When an Ag1 F2(100) slab in I4/mcm (8.3 Å thin film) is calculated with DFT (r2SCAN), the mean distance to the closest neighbouring atom is 2.018 Å, the slab thickness between the outermost nuclei is 7.326 Å and the minimum atomic pair distance r_min is 1.956 Å.